tetragonal Sc3Rh2Pt (space group P4/mmm, No. 123)
functional: HISS
wavenumber of the lowest-lying optical phonon at the Brillouin zone centre (negative if imaginary): 88.46 cm-1

monoclinic Au2CdGeSe3Te (space group Cm, No. 8)
functional: MACE-MPA-0 (machine-learned potential)
wavenumber of the lowest-lying optical phonon at the Brillouin zone centre (negative if imaginary): 11.80 cm-1

MnCu2Sb (space group Fm-3m)
functional: PBEsol
wavenumber of the lowest-lying optical phonon at the Brillouin zone centre (negative if imaginary): 114.7 cm-1

orthorhombic FePdNi (space group Imm2, No. 44)
functional: EAM (force field)
wavenumber of the lowest-lying optical phonon at the Brillouin zone centre (negative if imaginary): 131.7 cm-1

monoclinic Ir2AuCu21 (space group P2/m, No. 10)
functional: PET-OMat-S (machine-learned potential)
wavenumber of the lowest-lying optical phonon at the Brillouin zone centre (negative if imaginary): 48.18 cm-1

C28H30O2S2 (space group P-1), at 2 GPa
functional: rVV10
remark: doubtful: the cell isn't fully relaxed
wavenumber of the lowest-lying optical phonon at the Brillouin zone centre (negative if imaginary): 45.49 cm-1

monoclinic MoFe3B4 (space group Pm, No. 6)
functional: PET-OMat-S (machine-learned potential)
wavenumber of the lowest-lying optical phonon at the Brillouin zone centre (negative if imaginary): 158.5 cm-1

C20H16Cl4Cu4P4 (space group P-1)
functional: rVV10
wavenumber of the lowest-lying optical phonon at the Brillouin zone centre (negative if imaginary): 27.95 cm-1

CsNaOsO4 (space group I-4)
functional: MACE-MPA-0 (machine-learned potential)
wavenumber of the lowest-lying optical phonon at the Brillouin zone centre (negative if imaginary): 65.07 cm-1

tetragonal MgCd2ZnTe4 (space group P-42m, No. 111)
functional: PBEsol
wavenumber of the lowest-lying optical phonon at the Brillouin zone centre (negative if imaginary): 36.40 cm-1

Cu7Au (space group P-6m2)
functional: EAM (force field)
wavenumber of the lowest-lying optical phonon at the Brillouin zone centre (negative if imaginary): 62.09 cm-1

tetragonal SnGeSe (space group P4/nmm, No. 129)
functional: PET-MAD-S 1.6 (machine-learned potential)
wavenumber of the lowest-lying optical phonon at the Brillouin zone centre (negative if imaginary): -107.2 cm-1

rhombohedral Ga4BAs4Sb (space group R3m, No. 160)
functional: PET-MAD-S 1.6 (machine-learned potential)
wavenumber of the lowest-lying optical phonon at the Brillouin zone centre (negative if imaginary): 43.61 cm-1

Lu2Ni2O7 (space group Fd-3m)
functional: PBEsol
wavenumber of the lowest-lying optical phonon at the Brillouin zone centre (negative if imaginary): 55.74 cm-1

orthorhombic Pd6CoPtNi4 (space group Amm2, No. 38)
functional: PET-OMat-S (machine-learned potential)
wavenumber of the lowest-lying optical phonon at the Brillouin zone centre (negative if imaginary): 34.92 cm-1

Sc3Zn (space group Pm-3m)
functional: optPBE-vdW
wavenumber of the lowest-lying optical phonon at the Brillouin zone centre (negative if imaginary): 127.6 cm-1

tetragonal Ir4Zn3Sn (space group I4/mmm, No. 139)
functional: HSE06
wavenumber of the lowest-lying optical phonon at the Brillouin zone centre (negative if imaginary): 102.3 cm-1

La2Mn3ZnSi4 (space group P-4m2)
functional: SevenNet-l3i5 (machine-learned potential)
wavenumber of the lowest-lying optical phonon at the Brillouin zone centre (negative if imaginary): 75.96 cm-1

monoclinic Rb2GeCl4 (space group C2/m, No. 12)
functional: PET-OMat-S (machine-learned potential)
wavenumber of the lowest-lying optical phonon at the Brillouin zone centre (negative if imaginary): -99.84 cm-1

rhombohedral CsNa2As (space group R3m, No. 160)
functional: SevenNet-0 (machine-learned potential)
wavenumber of the lowest-lying optical phonon at the Brillouin zone centre (negative if imaginary): 43.39 cm-1

tetragonal AuPd2In2 (space group I4mm, No. 107)
functional: PET-OMat-S (machine-learned potential)
wavenumber of the lowest-lying optical phonon at the Brillouin zone centre (negative if imaginary): 55.91 cm-1

RuFeP2 (space group P21/m)
functional: PET-OMat-S (machine-learned potential)
wavenumber of the lowest-lying optical phonon at the Brillouin zone centre (negative if imaginary): 128.1 cm-1

tetragonal MgPbHg2Te4 (space group I-42m, No. 121)
functional: PET-MAD-S 1.6+D3(BJ) (machine-learned potential)
wavenumber of the lowest-lying optical phonon at the Brillouin zone centre (negative if imaginary): 21.41 cm-1

Hf5Fe (space group C2/m)
functional: SevenNet-l3i5 (machine-learned potential)
wavenumber of the lowest-lying optical phonon at the Brillouin zone centre (negative if imaginary): 57.68 cm-1

Ni7AuAl4 (space group Pm)
functional: EAM (force field)
wavenumber of the lowest-lying optical phonon at the Brillouin zone centre (negative if imaginary): 53.64 cm-1

Ca3CoNb2O9 (space group P-3m1)
functional: CHGNet 0.3.0 (machine-learned potential)
wavenumber of the lowest-lying optical phonon at the Brillouin zone centre (negative if imaginary): -204.0 cm-1

C14H14N4O6 (space group P-1), at 6 GPa
functional: r2SCAN+D3(BJ)
wavenumber of the lowest-lying optical phonon at the Brillouin zone centre (negative if imaginary): 55.00 cm-1

β-indium(II) selenide (space group P6_3/mmc, No. 194)
functional: rev-vdW-DF2
wavenumber of the lowest-lying optical phonon at the Brillouin zone centre (negative if imaginary): 10.81 cm-1

O3-sodium cobalt oxide, +0.5% uniaxial strain parallel to [1-100]
functional: PBEsol
wavenumber of the lowest-lying optical phonon at the Brillouin zone centre (negative if imaginary): 196.9 cm-1

cubic Ca2HfMoO6 (space group Fm-3m, No. 225)
functional: SevenNet-0 (machine-learned potential)
wavenumber of the lowest-lying optical phonon at the Brillouin zone centre (negative if imaginary): -241.4 cm-1

cubic PdIn2 (space group Fm-3m, No. 225)
functional: PBEsol
wavenumber of the lowest-lying optical phonon at the Brillouin zone centre (negative if imaginary): 130.9 cm-1

tetragonal LaSr3Pd (space group I4mm, No. 107)
functional: HSE03
wavenumber of the lowest-lying optical phonon at the Brillouin zone centre (negative if imaginary): 58.27 cm-1